Simulation summary

r2SCAN+rVV10//rev-vdW-DF2 run on SiF2/Ir(100) (remark: the same calculation in rev-vdW-DF2 missed its lab check) finished: E_ads (negative if bound) = -4.00 eV, formation energy relative to HF(g), SiH4(g) and H2(g) = -4.86 eV
B3LYP-D4/C-PCM run on intermediate II of the aqueous-phase hydrolysis of Si–Ge in Si(GeH3)(OH)F–GeH3 (SiGe cluster), 3 further explicit waters, in pure water, associative path; at this point: with the bond broken and a new group on the center finished: interatomic distance r(Si-Ge) for the bond to the departing group = 4.442 Å
r2SCAN on HSE06 geometries run on ordered Hf0.5Zr0.5O2 [Pc], defect pair of a tungsten-for-hafnium substitution and hydrogen in an interstitial position, polar orthorhombic phase, Hf and Zr in alternate (001) planes, charge -2, spin 1/2, about C1 symmetry, nucleus: O with 2 Zr at 2.11 to 2.26 Å, 1 Hf at 2.27 Å and 1 W at 2.29 Å, 2.29 Å from the atom with the most spin finished: quadrupolar coupling constant χ of oxygen-17 = -1.72 MHz, atomic spin population (Voronoi partitioning) = 0.024 electrons
HISS run on wurtzite AlN, defect pair of a carbon-for-nitrogen substitution and an aluminum vacancy, total spin moment of 0 μB in the 0 charge state and 1 μB in the -1 charge state, with a metastable structure in the 0 charge state (remark: one charge is never the lowest (negative U); the same atoms are lower as another defect; a lower electronic state was found; this method missed its lab check) finished: charge-state transition level (0/−1) referenced to the VBM = 0.35 eV, charge-state transition level (0/−1) under the CBM = 6.26 eV
r2SCAN on HSE06 geometries run on monoclinic ZrO2, technetium-for-zirconium substitution, charge 0, spin 3/2, about C1 symmetry, nucleus: Tc with 6 O at 1.94 to 2.16 Å, part of the defect and with the most spin (remark: transition-metal guests' couplings missed their lab check; the orbital term is left out, and may be large) finished: ⁹⁹Tc Fermi contact coupling = -333 MHz, technetium-99 anisotropic hyperfine coupling b (A∥ = a + 2b) = 6.99 MHz
optB88-vdW//rev-vdW-DF2 run on reaction Rh(MeCp)(chd)* + O* → Rh(cyclo[C(CH2)CHCHCHCH])(chd)* + OH* on Rh(100), chd: 1,3-cyclohexadiene (remark: the same calculation in rev-vdW-DF2 missed its lab check; an adsorbed state has a lower form, perhaps behind a barrier) finished: E_a relative to separately adsorbed reactants = 0.80 eV
r2SCAN run on amorphous 5:1:6 indium-gallium-zinc oxide, O atom (bonded to 2 In and 2 Zn; 2.09 Å from the defect) at an O vacancy with one H 3.7 Å away (charge -1; as H on metal; the missing O was bonded to 2 In and 2 Zn; the metals nearest to the vacant site are Zn at 1.8 Å, In at 2.0 Å, Zn at 2.3 Å, In at 2.7 Å and In at 3.4 Å) (remark: such values missed their lab check; a learned potential made the glass; it may ionize in a larger cell; metals trap two of the electrons, and in HSE06 such forms are almost never as stable as charge +1) finished: ¹⁷O quadrupolar coupling constant C_Q = 2.69 MHz, asymmetry parameter η of the electric field gradient tensor = 0.40
DD-RSH-CAM run on MgAl2O4 spinel [Fd-3m], cerium-for-magnesium substitution (remark: less sure for a partly filled d or f shell; the host's gap may be too wide; not checked against measurements) finished: charge-state transition level (+2/+1) referenced to the VBM = 3.97 eV, charge-state transition level (+2/+1) under the CBM = 5.26 eV, charge-state transition level (+1/0) referenced to the VBM = 8.92 eV, charge-state transition level (+1/0) under the CBM = 0.32 eV
r2SCAN on r2SCAN+rVV10 geometries run on clean monoclinic HfO2(001) slab, C atom (in CHO2; bonded to H and 2 O) of reacted HCOOH (split into CHO2 (on Hf) and H (on O)), areal coverage of 0.95 per square nanometer (remark: the surface is metastable, as it has a lower form; other products may be lower; less sure, as electrons probably drifted into a level that the hole pulls down) finished: q_Bader(C) with the core hole (hole charge included) = 0.55 e, gain in QTAIM electron population of the adsorbate due to the core hole (exaggerates the charge transfer) = 0.40
HSE06 ΔSCF run on Si(001)/SiO2/Hf0.5Zr0.5O2 stack, O atom (bonded to 2 Si at 1.60 to 1.62 Å with an angle of 131°; 5.0 Å from the defect's centre; 2.5 Å into the amorphous SiO2 from the SiO2/Hf0.5Zr0.5O2 interface nearest the channel's lower face) at an O vacancy (charge +2; 0.9 Å into the amorphous Hf0.5Zr0.5O2 from the SiO2/Hf0.5Zr0.5O2 interface nearest the channel's lower face) in a stack (remark: atoms' shifts narrowly missed their lab check; one small model of the interface; includes a wider rearrangement of the stack; atoms move off their sites) finished: O 1s chemical shift relative to the same atom in the absence of the defect = -0.14 eV
ωB97M-V/SMD//B3LYP-D4 with no outer waters run on aqueous reaction [Ge(OH)5]⁻ + C2H4O3 → [Ge(C2H2O3)(OH)3]⁻ + 2 H2O, ligand, in any protonation state: glycolate (remark: not checked against measurements, and ωB97M-V/SMD's mean absolute error on binding constants is 9.3 log units) finished: decimal logarithm of the equilibrium constant K at 25 °C = 11.5, standard free energy of reaction (ΔG°_r, 25 °C) = -65.8 kJ mol⁻¹
rev-vdW-DF2 run on clean Co(0001), ordered monolayer of the alcohol C10H5F17O (R-OH → RO* + ½ H2, R = 1H,1H,2H,2H-perfluorodecyl), 3.81 molecules/nm², 2 per cell (remark: this kind of calculation missed its lab check; such changes were mostly too negative) finished: coating-induced work function change = 0.29 eV
PBEsol run on CoAl [Pm-3m], O atoms dispersed at random in the lattice interstices, defect-to-lattice-site ratio 2.8:100, initial spin moments aligned parallel (remark: the interstitials may not be on their most stable site) finished: typical nearest-neighbour O–O separation = 4.19 Å, typical nearest-neighbor distance from O to Al = 1.87 Å, typical nearest-neighbor distance from O to Co = 1.83 Å, typical nearest-neighbour Al–Al separation = 2.80 Å, typical nearest-neighbor distance from Al to Co = 2.43 Å, typical nearest-neighbour Co–Co separation = 2.81 Å
collision-limit rate theory on r2SCAN-D4//ωB97X-D3(BJ) run on ZrF4 + (CH3)3CNH2 → Zr((CH3)3CNH)F3 + HF (protonolysis, gas phase) (remark: the same calculation in ωB97M-V missed its lab check on rates; no saddle was found, and the real rate may be far lower) finished: log10 of the upper-bound bimolecular rate constant in cm³/(molecule·s) at 100 °C (high-pressure limit) = -24.4, log10 of the upper-bound bimolecular rate constant in cm³/(molecule·s) at 200 °C (high-pressure limit) = -21.4, log10 of the upper-bound bimolecular rate constant in cm³/(molecule·s) at 300 °C (high-pressure limit) = -19.5, log10 of the upper-bound bimolecular rate constant in cm³/(molecule·s) at 400 °C (high-pressure limit) = -18.1
HISS run on interstitial H atom close to the interface of HfO2/SiO2 with Si0.5Ge0.5(001) pseudomorphically strained to Si, 1.3 Å inside the amorphous SiO2 layer from interface 1, the top (001) Si0.5Ge0.5 face, coordinated by 1 Si when q = +1 and by 1 Si when q = -1 (remark: one site in one model; its rebonding leaves an atom further out short of a bond; not converged with the cell's size; the same calculation in HSE06 missed its lab check) finished: Hubbard U of the defect level, U_eff, with q = 0 as the middle charge state = -0.21 eV
LDA run on magnesium and tungsten co-doped GaN, rocksalt phase, at 12.5% and 4.17% of the cation sites, respectively, 0 GPa, Ga40Mg6W2N48 quasirandom supercell, single configuration (remark: the same calculation in r2SCAN+rVV10 missed its lab check) finished: total energy difference with respect to the wurtzite phase = 597.7 meV per formula unit
RPBE on r2SCAN geometries run on MoN [Pnma], Zn migration by the vacancy mechanism, on Mo's site, paired with a vacancy of Mo, axes b < c < a (remark: not checked against measurements; the perfect host can distort, which makes this less sure; a structure wasn't relaxed in its final electronic state; activation energies built on it missed their lab check) finished: diffusion barrier along [010] = 3.00 eV, upper bound on the migration barrier within the (100) plane = 3.06 eV, E_m (3D), upper bound = 3.40 eV, highest transition-state energy among the impurity hops, referenced to the ground-state impurity–vacancy complex = 0.17 eV
r2SCAN+rVV10 run on bilayer of GaSe-type GaInSe2 (Se-Ga-In-Se from the bottom) midway between AbbA BaaB and AbbA CbbC stacking, stacking listed bottom to top, anions in uppercase (remark: not checked against measurements) finished: energy referenced to the AbbA BaaB stacking configuration = 16.05 meV per unit cell, distance from the top atomic plane of the lower layer to the bottom atomic plane of the upper layer = 3.341 Å, electrostatic potential jump from the vacuum below to the vacuum above = -486.7 mV
PBEsol run on lone H adatom on bare wurtzite ZnO(10-10) (remark: the same calculation in r2SCAN+rVV10 missed its lab check on barriers) finished: minimum activation energy for surface diffusion by hopping = 0.981 eV, E_a for hopping along the second-fastest diffusion direction = 1.996 eV
PBE0-D3(BJ)//ωB97X-D3(BJ) run on gas-phase dissociation Co(tBu-dad)2 → Co(tBu-dad) + tBu-dad, tBu-dad: 1,4-di-tert-butyl-1,4-diazabutadiene (remark: not checked against measurements; a ground state's spin is unsure) finished: BDE(0 K) = 3.49 eV
r2SCAN ΔSCF on r2SCAN+rVV10 geometries run on clean Cu(110), Cl atom (bonded to 2 Cu of the surface) of the adsorbed product of the step MoO2Cl2 → MoO2Cl* + Cl*, areal coverage of 0.93 per square nanometer (remark: not checked against measurements; not fully relaxed in its magnetic state; the product may have lower forms) finished: BE(Cl 2p3/2) + Φ(adsorbate-free surface) − BE(Cl 2p3/2, Cl bonded to Mo in MoO2Cl2 gas) = -4.02 eV, Cl 2p3/2 BE shift, initial-state part (adsorbate-free surface WF added, reference: Cl bonded to Mo in gas-phase MoO2Cl2) = -1.45 eV, Cl 2p3/2 BE shift due to final-state effects, referenced to Cl bound to Mo in MoO2Cl2 vapor (WF of the adsorbate-free surface added to the BE) = -2.57 eV
r2SCAN run on amorphous InZnO_x (In/Zn = 1/5), O atom (bonded to 4 Zn; 3.12 Å from the defect) at an O vacancy (charge +2; the missing O was bonded to 4 Zn; nearest metals Zn at 2.2 Å, Zn at 2.2 Å, Zn at 2.3 Å, Zn at 2.6 Å and In at 2.9 Å) (remark: such values missed their lab check; a learned potential made the glass) finished: ¹⁷O quadrupolar coupling constant C_Q = 1.86 MHz, asymmetry parameter η of the electric field gradient tensor = 0.62
LAK with a full core hole on r2SCAN geometries run on a-InGaZnO4 (low density, 5.24 g/cc), O atom (neighbours Zn at 1.99 Å (which has 4 O), Zn at 2.08 Å (4 O), In at 2.10 Å (5 O), In at 2.19 Å (6 O)), defect-free quenched configuration #6, spectral broadening 1 eV, measured ZnO peak used as the energy calibration standard (remark: not checked against measurements; a learned potential made the glass) finished: O K-edge σ_abs at peak 1 of 2 = 1.15 Mb, peak absorption cross section at the oxygen K edge (2nd peak out of 2) = 0.67 Mb
r2SCAN run on amorphous InGaO_x (In/Ga = 1/1), O atom (of a hydroxyl; neighbours In at 2.16 Å (which has 5 O), In at 2.36 Å (6 O); H at 0.976 Å; 0.98 Å from the defect) at interstitial H (charge +1; as a hydroxyl; nearest metals In at 2.6 Å, In at 2.6 Å, In at 3.0 Å, In at 3.4 Å and In at 3.4 Å) (remark: not checked against measurements; a learned potential made the glass; without the cell's charged background, about 0.2 eV higher per unit of positive charge; with the core hole its sign may differ) finished: initial-state O 1s binding energy relative to the average for oxygen in the defect-free film = 0.64 eV, ΔE_B(O 1s, initial state) with respect to the same site in the defect-free cell = 1.06 eV